formula & case & functional & remark & result \\
\hline
interstitial H in amorphous In-Ga-Zn-O with an In:Ga:Zn atomic ratio of 3:2:1 & 174-atom cell, configuration 2 & r²SCAN + transition-state theory & a learned potential made the glass; not checked against measurements & proton-to-deuteron diffusion coefficient ratio at 200 °C 2.0 \\
bare monoclinic ZrO2(-111) & surface O atom (bonded to 2 Zr, and to Ti of the adsorbate; 0.1 Å above the adsorbate-free surface's top heavy atom) beside reacted Ti(OiPr)4 (split into C9H21O3Ti (on O and Zr) and C3H7O (on Zr)), coverage 0.56 per nm² & HSE06 ΔSCF on r²SCAN+rVV10 geometries & its lab check passed, but had no case like this; other products may be lower & E_B(O 1s) (adsorbate-free surface E_vac = 0, calibrated to one experimental line) 535.00 eV; binding energy offset of the oxygen 1s photoemission peak from the substrate's own peak -0.18 eV \\